| Formula | Space group | System | Functional | B0 [GPa] |
|---|---|---|---|---|
| IrCo₂PdGa₄ | C2/m | C2/m configuration | SevenNet-0 (machine-learned potential) | 148 |